DFT results

- Sr2MgZn in Fm-3m: SevenNet-0 (machine-learned potential) isotropic aggregate VP 3.182 km/s, speed of sound (shear waves, polycrystal) 1.712 km/s, θD from the mean sound velocity 176.7 K